DFT results

WC (10-10) (P-6m2)/GaN (100) (F-43m) by r2SCAN+rVV10 with HSE06 band edges (remark: this method failed a lab check: a barrier's change between two metals on one substrate) => n-type barrier height 0.82 eV, p-type barrier height 2.19 eV
V₂GaC (0001) (P6₃/mmc)/Sm₂O₂Se (01-11) (P-3m1) by r2SCAN+rVV10 with HSE06 band edges (remark: this method failed a lab check: a barrier's change between two metals on one substrate; 4f levels left out) => n-type barrier height 0.48 eV, p-type barrier height 2.49 eV
Ta₂Se–GaTe monolayer interface by r2SCAN+rVV10 with HSE06 band edges (remark: this method failed a lab check: a barrier's change between two contacts, against spectra) => n-type barrier height 0.374 eV, p-type barrier height 1.748 eV
monolayer PdS2 on As(0001) by r2SCAN+rVV10 with HSE06 band edges (remark: this method failed a lab check: a barrier's change between two contacts, against spectra) => n-type barrier height 0.513 eV, p-type barrier height 1.724 eV
ZrRuSi–Cd₂SeTe (001) interface by r2SCAN with HSE06 band edges (remark: this method failed its lab check) => n-type barrier height -0.05 eV, p-type barrier height 1.15 eV
Er3Si5 on Si(110), with segregated Pt by r2SCAN with HSE06 band edges (remark: this method failed its lab check; 4f levels left out) => n-type barrier height 0.56 eV, p-type barrier height 0.56 eV
interface between a-Zr₀.₇Nb₀.₃O₁.₃₁N₀.₅₆ and 4H-SiC by r2SCAN with hybrid band edges (remark: a learned potential made the glass; this method failed a lab check: barrier for electrons) => CBO (Zr₀.₇Nb₀.₃O₁.₃₁N₀.₅₆ − 4H-SiC) -0.842 eV
GdSi2 on Ge(111) by r2SCAN with HSE06 band edges (remark: 4f levels left out) => n-type barrier height 0.44 eV, p-type barrier height 0.22 eV
PdCu₃ (110) (Pm-3m)/YPtSb (110) (F-43m) by r2SCAN+rVV10 with HSE06 band edges (remark: this method failed a lab check: a barrier's change between two metals on one substrate) => n-type barrier height 0.79 eV, p-type barrier height -0.15 eV
monolayer GaS on Ru(10-11) by r2SCAN+rVV10 with HSE06 band edges (remark: this method failed a lab check: a barrier's change between two contacts, against spectra) => n-type barrier height 0.861 eV, p-type barrier height 2.413 eV
interfacial Zr_Mo in MoSi₂(001)/Si(110), 1.59×10¹⁴ per cm² by r2SCAN (remark: an idealized interface; this method failed its lab check) => n-type Schottky barrier height 0.49 eV, barrier height for hole injection from the contact 0.29 eV
Zr₅Si₃–Si (100) interface, with Be segregation by r2SCAN with HSE06 band edges (remark: this method failed its lab check) => n-type barrier height 0.35 eV, p-type barrier height 0.77 eV
Nb on AlGaAs2(001) by r2SCAN with HSE06 band edges (remark: this method failed a lab check: a barrier's change between two contacts on one III–V crystal; this method failed a lab check: a barrier's change between two nitrides or other such compounds on Si or Ge) => n-type barrier height 0.89 eV, p-type barrier height 0.85 eV
interface between a-Si₀.₇Ga₀.₃O₁.₁₃N₀.₄₈ and 4H-SiC by r2SCAN with hybrid band edges (remark: a learned potential made the glass; this method failed a lab check: barrier for electrons) => CBO (Si₀.₇Ga₀.₃O₁.₁₃N₀.₄₈ − 4H-SiC) 1.204 eV
ZrC (100) (Fm-3m)/CdSe (110) (F-43m) by r2SCAN+rVV10 with HSE06 band edges (remark: this method failed a lab check: a barrier's change between two metals on one substrate) => n-type barrier height 0.27 eV, p-type barrier height 1.12 eV
Ru (11-20)–MoSSe monolayer (Se side down) interface by r2SCAN+rVV10 with HSE06 band edges (remark: this method failed a lab check: a barrier's change between two contacts, against spectra) => n-type barrier height 1.039 eV, p-type barrier height 0.908 eV